Simulation summary

crystal	space group	method	electronic density of states near the Fermi level (within about 0.2 eV) [states/eV per atom]
LaNiRhSn2	P4/nmm	hybrid DFT (HSE06)	0.343